DFT results

crystal, symmetry, functional, spin-fluctuation repulsion μ_s
BeCo2Si, Fm-3m, DFT-LDA, 0.30